crystal  space group  system  functional  remark  substitutional energy [eV]
tetragonal SrTiO3  I4/mcm  Co substituting for Ti, 1 in 8  r2SCAN+rVV10  -  8.19
Fe-langasite Sr3Fe3Si2NbO14  -  B replacing Si (B_Si), 1 in 6  BEEF-vdW  not the ground state; doubtful: it includes the strain energy of another functional's geometry  3.11
D022 NbPd3  I4/mmm  Ru replacing Pd (Ru_Pd) (site 2 of 2), 1 in 27  MACE-MPA-0 (machine-learned potential)  -  0.84
orthorhombic AgCNS  -  Fe replacing Ag (Fe_Ag), 1 in 8  AM05  doubtful: it includes the strain energy of another functional's geometry  0.93
Pt2AgGa  P4/mmm  Al substituting for Ga, 1 in 8  HSE06  -  -1.03
ZrTiGe  I4/mmm  Hf substituting for Ti, 1 in 10  PBEsol  -  0.31
Li2O  Fm-3m  Pd substituting for Li, 1 in 32  r2SCAN+rVV10  doubtful: the run may have ended in a false, metastable or unconverged electronic or spin state  5.60
La2PdCu3Al4  P-4m2  Sn substituting for Al (site 1 of 3), 1 in 16  SevenNet-0 (machine-learned potential)  -  0.05
yttrium orthoaluminate (YAlO3)  Pnma  Hg replacing Al (Hg_Al), 1 in 8  HSE06  -  10.97
HfZr3O  R-3m  Se replacing O (Se_O), 1 in 7  HSE06  doubtful: it includes the strain energy of another functional's geometry  3.79
Be2Zn4SeTe5  Cm  Li replacing Zn (Li_Zn) (site 4 of 4), 1 in 12  PBEsol  -  -0.22
In7GaAs4Sb4  Pm  Te substituting for As (site 4 of 4), 1 in 8  HSE06  doubtful: it includes the strain energy of another functional's geometry  0.24
Ba3Ga2Si2  C2/m  Al replacing Si (Al_Si), 1 in 10  PET-OMat-S (machine-learned potential)  -  0.57
Bi5SbTe9  P3m1  Sn replacing Bi (Sn_Bi) (site 4 of 5), 1 in 15  rVV10  -  0.18
Au2In3Sb  P-4m2  Cu replacing Au (Cu_Au), 1 in 8  r2SCAN  -  0.54
β-magnesium silicide  -  Pb replacing Mg (Pb_Mg), 1 in 16  PET-OMat-S (machine-learned potential)  -  1.35
ε-Ti2N  P42/mnm  W substituting for Ti, 1 in 16  PBEsol  -  1.43
potassium hydrogen sulfide (KHS)  Cmcm  As replacing S (As_S), 1 in 8  PET-OMat-S+D3(BJ) (machine-learned potential)  -  2.90
La2NbO5  I4/m  Fe substituting for Nb, 1 in 4  r2SCAN+rVV10  -  2.69
Hf2ZrIrN  Cmcm  Ru replacing Ir (Ru_Ir), 1 in 6  PBEsol  -  0.90
MgRh2Zn3Si2  P3m1  Ge replacing Si (Ge_Si) (site 1 of 2), 1 in 8  r2SCAN  -  0.45
AgCrTiS4  P2/m  Cd substituting for Ag (site 1 of 2), 1 in 4  MACE-MPA-0 (machine-learned potential)  -  -0.56
Ba2PbB6O12  R-3  La replacing Ba (La_Ba), 1 in 4  r2SCAN  -  0.71
MgTaPd6  P4/mmm  In replacing Mg (In_Mg), 1 in 4  r2SCAN+rVV10  -  -0.22
β-lithium phosphate  -  Br replacing O (Br_O) (site 3 of 3), 1 in 16  AM05  doubtful: it includes the strain energy of another functional's geometry  5.99
spinel GeCu2O4  I4_1/amd  Ru replacing Cu (Ru_Cu), 1 in 8  r2SCAN+rVV10  doubtful: it includes the strain energy of another functional's geometry  1.44
Pd2In3  P-3m1  Re substituting for Pd, 1 in 12  LDA  doubtful: it includes the strain energy of another functional's geometry  2.85
Zr6FeGa2  P-62m  Ge substituting for Ga, 1 in 6  OFR2  doubtful: it includes the strain energy of another functional's geometry  -0.66
Li2OsCl6  R-3  Al substituting for Os, 1 in 4  rVV10  -  -4.53
In8As5Sb3  Pm  Ti substituting for In (site 8 of 8), 1 in 16  LDA  doubtful: it includes the strain energy of another functional's geometry  0.50
CdI2-type tin diselenide  -  Ge replacing Se (Ge_Se), 1 in 18  HSE06  doubtful: it includes the strain energy of another functional's geometry  3.24
La2Zn3AlGe4  C222  Ni replacing Ge (Ni_Ge) (site 1 of 3), 1 in 12  SOGGA  doubtful: it includes the strain energy of another functional's geometry  -0.67